DFT results

Pb substituting for In in wurtzite InN (space group P63mc) (1 in 18) was studied in rev-vdW-DF2 (remark: doubtful: it includes the strain energy of another functional's geometry), where its substitution energy equals 1.65 eV.

Within PBEsol, I substituting for S in CdBe3SSe3 (space group R3m) (1 in 4) is found to have a substitution energy of 2.81 eV.